First-principles data

- gas-phase electron-impact dissociative ionization e + W(O)H2 → W(O)H⁺ + H + 2e: B2GP-PLYP-D3(BJ)//ωB97X-D3(BJ) (remark: not checked against measurements) thermochemical onset at 0 K 11.04 eV
- the gas-phase dissociative ionization e⁻ + Mg(NH2) → Mg + NH2⁺ + 2 e⁻: r2SCAN-D4//ωB97X-D3(BJ) (remark: not checked against measurements) thermochemical onset at 0 K 13.13 eV
- gas-phase dissociative electron attachment e⁻ + n-C4F9 → C2F5⁻ + C2F4, parent molecule: nonafluorobutyl radical: ωB97M-V//ωB97X-D3(BJ) (remark: not checked against measurements) thermochemical onset at 0 K -0.37 eV
- the gas-phase dissociative ionization e⁻ + InMeCl2 → InCl2 + CH3⁺ + 2 e⁻: B2GP-PLYP-D3(BJ)//ωB97X-D3(BJ) (remark: not checked against measurements) thermochemical onset at 0 K 12.38 eV
- gas-phase ion-pair formation e⁻ + HiPr-amd → CH3CHNHC(CH3)NCH(CH3)2⁺ + CH3⁻ + e⁻, parent molecule: N,N'-diisopropylacetamidine: PBE0-D3(BJ)//ωB97X-D3(BJ) (remark: not checked against measurements) thermochemical onset at 0 K 9.00 eV
- gas-phase dissociative electron attachment e⁻ + TiCl2(NEt2) → TiCl2 + NEt2⁻: r2SCAN-D4//ωB97X-D3(BJ) (remark: not checked against measurements) thermochemical onset at 0 K 2.85 eV
- reaction Rh(CO)(NH3)(g) + e⁻ → Rh(CO)⁻(g) + NH3(g): PBE0-D3(BJ)//ωB97X-D3(BJ) (remark: not checked against measurements) thermochemical onset at 0 K 0.17 eV
- gas-phase dissociative ionization e⁻ + HfCp2F → HfCp2⁺ + F + 2 e⁻: r2SCAN-D4//ωB97X-D3(BJ) (remark: not checked against measurements) thermochemical onset at 0 K 12.23 eV
- polar dissociation of an isolated PdO(OH) molecule to PdO⁺ and OH⁻ by electron impact: B2GP-PLYP-D3(BJ)//ωB97X-D3(BJ) (remark: not checked against measurements) thermochemical onset at 0 K 9.95 eV
- gas-phase dissociative electron attachment e⁻ + CoMe → Co + CH3⁻: r2SCAN-D4//ωB97X-D3(BJ) (remark: not checked against measurements; the double hybrid and the other functionals disagree) thermochemical onset at 0 K 2.49 eV
- gas-phase dissociative ionization e⁻ + TiMeCl3 → TiMeCl2 + Cl⁺ + 2 e⁻: B2GP-PLYP-D3(BJ)//ωB97X-D3(BJ) (remark: not checked against measurements) thermochemical onset at 0 K 17.22 eV
- dissociative electron capture by gaseous IrF2Cl to give IrFCl⁻ and atomic fluorine: PBE0-D3(BJ)//ωB97X-D3(BJ) (remark: not checked against measurements) thermochemical onset at 0 K 0.60 eV
- the gas-phase dissociative electron attachment e⁻ + (SiH3)2O → SiH3⁻ + SiH3O: B2GP-PLYP-D3(BJ)//ωB97X-D3(BJ) (remark: not checked against measurements) thermochemical onset at 0 K 4.28 eV
- gas-phase dissociative electron attachment e⁻ + 1-C4F8 → CF2CFCF2⁻ + CF3, parent molecule: octafluoro-1-butene: r2SCAN-D4//ωB97X-D3(BJ) (remark: not checked against measurements) thermochemical onset at 0 K 2.09 eV
- gas-phase dissociative ionization e⁻ + SH(NEtMe) → SH⁺ + NEtMe + 2 e⁻: PBE0-D3(BJ)//ωB97X-D3(BJ) (remark: not checked against measurements) thermochemical onset at 0 K 12.77 eV
- the gas-phase dissociative ionization e⁻ + Se(OH)2 → Se(OH)⁺ + OH + 2 e⁻: r2SCAN-D4//ωB97X-D3(BJ) (remark: not checked against measurements) thermochemical onset at 0 K 11.88 eV
- dissociative electron ionisation of an isolated MoCl4Br molecule giving neutral MoCl3Br, Cl⁺ and 2 outgoing electrons: B2GP-PLYP-D3(BJ)//ωB97X-D3(BJ) (remark: not checked against measurements) thermochemical onset at 0 K 14.92 eV
- gas-phase dissociative electron attachment e⁻ + HiPr-amd → CH3CHNC(CH3)NHCH(CH3)2⁻ + CH3, parent molecule: N,N'-diisopropylacetamidine: r2SCAN-D4//ωB97X-D3(BJ) (remark: not checked against measurements) thermochemical onset at 0 K 2.81 eV
- the gas-phase dissociative ionization e⁻ + Ir(acac) → Ir⁺ + acac + 2 e⁻, acac: acetylacetonato: PBE0-D3(BJ)//ωB97X-D3(BJ) (remark: not checked against measurements; includes a large, rough spin-orbit shift; a ground state's spin is unsure) thermochemical onset at 0 K 12.00 eV
- the gas-phase ion-pair formation e⁻ + NiBr2 → NiBr⁺ + Br⁻ + e⁻: CCSD(T)//ωB97X-D3(BJ) (remark: not checked against measurements; a ground state's spin is unsure) thermochemical onset at 0 K 9.00 eV
- gas-phase electron-impact dissociative ionization e + SnF(NH2)3 → SnF(NH2)2⁺ + NH2 + 2e: PBE0-D3(BJ)//ωB97X-D3(BJ) (remark: not checked against measurements) thermochemical onset at 0 K 10.55 eV
- dissociative electron capture by gaseous ZrF3Cl to give ZrF3⁻ and atomic chlorine: r2SCAN-D4//ωB97X-D3(BJ) (remark: not checked against measurements) thermochemical onset at 0 K 4.29 eV
- gas-phase dissociative electron attachment e⁻ + InMe(acac) → InMe⁻ + acac, acac: acetylacetonato: r2SCAN-D4//ωB97X-D3(BJ) (remark: not checked against measurements) thermochemical onset at 0 K 2.25 eV
- gas-phase electron-impact dissociative ionization e + AlCl3(CO) → AlCl2(CO)⁺ + Cl + 2e: PBE0-D3(BJ)//ωB97X-D3(BJ) (remark: not checked against measurements) thermochemical onset at 0 K 12.08 eV